crystal, system, method, remark, thermochemical onset at 0 K [eV]
gas-phase dissociative ionization e⁻ + SnMe(vinyl) → Sn(vinyl)⁺ + CH3 + 2 e⁻, -, PBE0-D3(BJ)//ωB97X-D3(BJ), not checked against measurements, 9.06
reaction WCl(OH)(g) + e⁻ → W(OH)⁺(g) + Cl⁻(g) + e⁻, -, ωB97M-V//ωB97X-D3(BJ), not checked against measurements; a ground state's spin is unsure, 8.83
the gas-phase ion-pair formation e⁻ + CoCp(CO)2 → Co(CO)2⁺ + Cp⁻ + e⁻, -, ωB97M-V//ωB97X-D3(BJ), "not checked against measurements; unsure, as CCSD(T) disagrees", 8.20
gas-phase reaction e + NbF5(NH3) → NbF4(NH3) + F⁺ + 2e, -, r²SCAN-D4//ωB97X-D3(BJ), not checked against measurements, 23.23
dissociative attachment process e + PbH3 → H + PbH2⁻ in the gas phase, -, ωB97M-V//ωB97X-D3(BJ), not checked against measurements, 0.38
the gas-phase ion-pair formation e⁻ + AlCl2(NEtMe) → AlCl(NEtMe)⁺ (rearranged) + Cl⁻ + e⁻, -, B2GP-PLYP-D3(BJ)//ωB97X-D3(BJ), not checked against measurements, 8.15
the gas-phase dissociative electron attachment e⁻ + MoF2Cl3 → MoFCl3 + F⁻, -, PBE0-D3(BJ)//ωB97X-D3(BJ), not checked against measurements, 0.21
the gas-phase dissociative ionization e⁻ + SbO → Sb⁺ + O + 2 e⁻, -, B2GP-PLYP-D3(BJ)//ωB97X-D3(BJ), not checked against measurements; an atom's spin-orbit lowering may be too small, 12.87
gas-phase electron-impact dissociative ionization e + VO2Cl → VOCl⁺ + O + 2e, -, B2GP-PLYP-D3(BJ)//ωB97X-D3(BJ), not checked against measurements, 14.69
gas-phase electron-impact dissociative ionization e + CHClI2 → CHI2⁺ + Cl + 2e, -, r²SCAN-D4//ωB97X-D3(BJ), -, 10.74
gas-phase dissociative electron attachment e⁻ + ZrCpH → ZrCp + H⁻, -, CCSD(T)//ωB97X-D3(BJ), not checked against measurements; a ground state's spin is unsure, 2.55
MoCl2⁻ formation from gaseous MoCl2(CO) by electron-induced dipolar dissociation with loss of CO⁺, -, r²SCAN-D4//ωB97X-D3(BJ), not checked against measurements; a ground state's spin is unsure, 12.80
fragmentation of a free PtBr molecule into the Pt⁻ anion and atomic bromine upon electron capture, -, CCSD(T)//ωB97X-D3(BJ), "not checked against measurements; includes a large, rough spin-orbit shift", 0.71
the gas-phase dissociative ionization e⁻ + (CH2SiH2)3 → C3H11Si3 (SMILES [CH]1[SiH2]C[SiH2]C[SiH2]1) + H⁺ + 2 e⁻, "parent molecule: 1,3,5-trisilacyclohexane", ωB97M-V//ωB97X-D3(BJ), not checked against measurements, 17.66
F⁻ production by DEA to gas-phase TiF(OH) with Ti(OH) as the neutral fragment, -, ωB97M-V//ωB97X-D3(BJ), not checked against measurements; a ground state's spin is unsure, 3.23
gas-phase electron-impact dissociative ionization e + AlH2(PH3) → AlH(PH3)⁺ + H + 2e, -, r²SCAN-D4//ωB97X-D3(BJ), not checked against measurements, 9.39
gas-phase dissociative ionization e⁻ + ZnEt(OtBu) → Zn(OtBu)⁺ + C2H5 + 2 e⁻, -, ωB97M-V//ωB97X-D3(BJ), not checked against measurements, 10.99
the gas-phase dissociative electron attachment e⁻ + SiH3I → SiH3⁻ + I, -, PBE0-D3(BJ)//ωB97X-D3(BJ), not checked against measurements, 1.79
the gas-phase ion-pair formation e⁻ + GaH2(NH3) → GaH(NH3)⁺ + H⁻ + e⁻, -, CCSD(T)//ωB97X-D3(BJ), not checked against measurements, 8.30
gas-phase reaction e + CoHF → CoH + F⁺ + 2e, -, CCSD(T)//ωB97X-D3(BJ), not checked against measurements; spin-contaminated, 22.51
gas-phase dissociative electron attachment e⁻ + PH(iPr) → P(iPr)⁻ + H, -, r²SCAN-D4//ωB97X-D3(BJ), not checked against measurements, 2.44
dissociative ionization of gaseous Co(SiH3) to Co + SiH3⁺ + 2 e⁻ by electron impact, -, CCSD(T)//ωB97X-D3(BJ), not checked against measurements, 10.66
gas-phase dissociative electron attachment e⁻ + ZrCl2(NEt2) → ZrCl2 + NEt2⁻, -, ωB97M-V//ωB97X-D3(BJ), not checked against measurements, 3.42
the gas-phase dissociative ionization e⁻ + CaH2 → CaH⁺ + H + 2 e⁻, -, B2GP-PLYP-D3(BJ)//ωB97X-D3(BJ), not checked against measurements, 8.06
the gas-phase dissociative electron attachment e⁻ + IrCp(CO)(PF3) → IrCp(PF3)⁻ + CO, -, PBE0-D3(BJ)//ωB97X-D3(BJ), not checked against measurements, 1.48
H⁻ production by DEA to gas-phase C2H with C2 as the neutral fragment, parent molecule: ethynyl radical, CCSD(T)//ωB97X-D3(BJ), not checked against measurements, 4.15
gas-phase dissociative electron attachment e⁻ + C5Me5H → C5Me5⁻ + H, parent molecule: pentamethylcyclopentadiene, B2GP-PLYP-D3(BJ)//ωB97X-D3(BJ), not checked against measurements, 1.96
gas-phase dissociative electron attachment e⁻ + nPrSH → nPr + SH⁻, parent molecule: 1-propanethiol, B2GP-PLYP-D3(BJ)//ωB97X-D3(BJ), not checked against measurements, 0.86
Cl⁻ production by DEA to gas-phase AsCl2 with AsCl as the neutral fragment, -, PBE0-D3(BJ)//ωB97X-D3(BJ), not checked against measurements, -0.31
gas-phase dissociative ionization e⁻ + SnCl2(NEt2) → SnCl(NEt2) + Cl⁺ + 2 e⁻, -, PBE0-D3(BJ)//ωB97X-D3(BJ), not checked against measurements, 15.32
gas-phase reaction e + GaCl(NH2) → Ga(NH2) + Cl⁺ + 2e, -, B2GP-PLYP-D3(BJ)//ωB97X-D3(BJ), not checked against measurements, 15.31
gas-phase dissociative ionization e⁻ + RhCp(N2) → RhCp + N2⁺ + 2 e⁻, -, PBE0-D3(BJ)//ωB97X-D3(BJ), not checked against measurements; a ground state's spin is unsure, 16.65